Calculated properties

Compound; Space group; Theory; Atomic volume [Å³/atom]
tetragonal BaPdTe; No. 109; r²SCAN+rVV10; 29.1
triclinic CsNbSeS2; No. 2; r²SCAN+rVV10; 29.8
monoclinic Ba3Sc2Sb4; No. 12; r²SCAN+rVV10; 37.2
SrCo2B2; I4/mmm; r2SCAN; 13.6
Sc7Ru2Te2; Imm2; r2SCAN; 22.0
trigonal Rb2Y2TeSe3; No. 156; r²SCAN+rVV10; 31.7
rhombohedral Zr6SnN; No. 148; r2SCAN; 20.6
tetragonal LaYTi; No. 129; r2SCAN; 29.4
orthorhombic Ba3PtAu; No. 65; r2SCAN; 38.9
tetragonal C8H9F8N4NiP; No. 129; r²SCAN+rVV10; 9.7
monoclinic NaSnBrCl2; No. 11; r²SCAN+rVV10; 27.8
Ba3Mg2Ga2; Pbcm; r2SCAN; 34.2
monoclinic Ba6SrCa5; No. 12; r2SCAN; 55.6
rhombohedral Tl2AuSn3S8; No. 160; r²SCAN+rVV10; 27.6
hexagonal Sc3Zr3MnTe2; No. 189; r2SCAN; 22.3
monoclinic NaCe2TaO6; No. 14; r²SCAN+U; 13.7
tetragonal La2NiZnC; No. 123; r2SCAN; 21.1
tetragonal NpOCl3; No. 136; r²SCAN+rVV10; 25.5
Rb2SrI3Br; Immm; r²SCAN+rVV10; 48.7
rhombohedral LaZr4S8; No. 166; r2SCAN; 24.3
orthorhombic Sc5Ni4Ge4Si2; No. 71; r2SCAN; 15.8
monoclinic C10H13N3O3; No. 4; r²SCAN+rVV10; 8.5
orthorhombic LaNiPtAl5; No. 44; r2SCAN; 17.9
trigonal CaMg5Sb4; No. 164; r²SCAN+rVV10; 27.0